Computed values

a regular O atom near the interface of amorphous HfO2 on amorphous InGaZnO4, 5.6 Å into the amorphous HfO2 from interface 2, total charge +1, reaction: O-H → H on another O, sought towards the channel's middle / r²SCAN + harmonic transition-state theory (remark: one path at one site in one model; only H's modes are counted; no tunnelling; not checked against measurements) / kinetic isotope effect on the forward rate, hydrogen over deuterium (at 125 °C) 3.6 / kinetic isotope effect on the forward rate, hydrogen over deuterium (at 400 °C) 2.3 / kinetic isotope effect on the reverse rate, hydrogen over deuterium (at 125 °C) 3.3 / kinetic isotope effect on the reverse rate, hydrogen over deuterium (at 400 °C) 2.2
an O vacancy near the interface of SiO2 on the polar faces of GaN, 3.0 Å into the amorphous SiO2 from interface 1, the Ga face, (0001), of GaN against SiO2, total charge 0, reaction: among the atoms of Si-Si + HF, a step that breaks Ga-F, Si-Si and O-H and forms Ga-H, Si-F and Si-F / r²SCAN + harmonic transition-state theory (remark: one path at one site in one model; a more direct path may be much lower; more than one step, with one saddle converged; only H's modes are counted, with one too many at the saddle; no tunnelling; not checked against measurements) / kinetic isotope effect on the forward rate, hydrogen over deuterium (at 125 °C) 2.5 / kinetic isotope effect on the forward rate, hydrogen over deuterium (at 400 °C) 1.6 / kinetic isotope effect on the reverse rate, hydrogen over deuterium (at 125 °C) 1.1 / kinetic isotope effect on the reverse rate, hydrogen over deuterium (at 400 °C) 1.1
near-interface Si dangling bond with three O back-bonds at SiO2/Si(001), 3.1 Å into the amorphous SiO2 from interface 1, total charge 0, reaction: Si-H → bare Si + H on a nearby anion / r²SCAN + harmonic transition-state theory (remark: one path at one site in one model; only H's modes are counted; no tunnelling; the same calculation in HSE06 missed its lab check) / kinetic isotope effect on the forward rate, hydrogen over deuterium (at 125 °C) 2.2 / kinetic isotope effect on the forward rate, hydrogen over deuterium (at 400 °C) 1.7 / kinetic isotope effect on the reverse rate, hydrogen over deuterium (at 125 °C) 4.1 / kinetic isotope effect on the reverse rate, hydrogen over deuterium (at 400 °C) 2.4
an O vacancy near the interface of Al2SiO5 on GaN(0001), 2.4 Å into the amorphous Al2SiO5 from interface 1, the Ga face, (0001), of GaN against Al2SiO5, total charge +1, reaction: among the atoms of Si-H-Si, a step that breaks O-Al, O-Si, O-Al and Si-H and forms O-H, Al-O and Si-Si / r²SCAN + harmonic transition-state theory (remark: one path at one site in one model; a more direct path may be much lower; only H's modes are counted; no tunnelling; not checked against measurements) / kinetic isotope effect on the forward rate, hydrogen over deuterium (at 125 °C) 2.2 / kinetic isotope effect on the forward rate, hydrogen over deuterium (at 400 °C) 1.7
a regular Si-N bond near the interface of Si3N4 on Si(001), 1.8 Å into the amorphous Si3N4 from interface 1, total charge 0, reaction: among the atoms of Si-N + H2O, a step that breaks Si-N and O-H and forms Si-O and N-H / r²SCAN + harmonic transition-state theory (remark: one path at one site in one model; a more direct path may be much lower; only H's modes are counted, with one too many at the saddle; no tunnelling; not checked against measurements) / kinetic isotope effect on the forward rate, hydrogen over deuterium (at 125 °C) 1.4 / kinetic isotope effect on the forward rate, hydrogen over deuterium (at 400 °C) 1.2 / kinetic isotope effect on the reverse rate, hydrogen over deuterium (at 125 °C) 1.3 / kinetic isotope effect on the reverse rate, hydrogen over deuterium (at 400 °C) 1.2
interface-adjacent O vacancy for o-Hf0.5Zr0.5O2(100) on a-Al2O3, 0.8 Å into the orthorhombic Hf0.5Zr0.5O2 from interface 1, total charge +1, reaction: H in the O vacancy → the vacancy + H on a nearby anion / r²SCAN + harmonic transition-state theory (remark: one path at one site in one model; a higher saddle may be missing; only H's modes are counted; no tunnelling; not checked against measurements) / kinetic isotope effect on the forward rate, hydrogen over deuterium (at 125 °C) 0.6 / kinetic isotope effect on the forward rate, hydrogen over deuterium (at 400 °C) 0.9
unbroken Ga-O bond near the interface between amorphous SiO2 and β-Ga2O3(-201), 0.0 Å into the β-Ga2O3 from interface 1, total charge 0, reaction: Ga-O + HF → Ga-F + H-O / r²SCAN + harmonic transition-state theory (remark: one path at one site in one model; a route with other bond changes is lower; may include a change elsewhere in the stack; only H's modes are counted, with one too many at the saddle; no tunnelling; not checked against measurements) / kinetic isotope effect on the forward rate, hydrogen over deuterium (at 125 °C) 1.8 / kinetic isotope effect on the forward rate, hydrogen over deuterium (at 400 °C) 1.4 / kinetic isotope effect on the reverse rate, hydrogen over deuterium (at 125 °C) 2.2 / kinetic isotope effect on the reverse rate, hydrogen over deuterium (at 400 °C) 1.6
regular Si-O bond near the interface of SiO2 on the polar faces of 4H-SiC, 1.7 Å into the amorphous SiO2 from interface 1, the Si face, (0001), of 4H-SiC against SiO2, total charge 0, reaction: among the atoms of Si-O + HF, a step that breaks F-H and forms Si-F and O-H / r²SCAN + harmonic transition-state theory (remark: one path at one site in one model; a more direct path may be much lower; only H's modes are counted, with one too many at the saddle; no tunnelling; not checked against measurements) / kinetic isotope effect on the forward rate, hydrogen over deuterium (at 125 °C) 1.6 / kinetic isotope effect on the forward rate, hydrogen over deuterium (at 400 °C) 1.3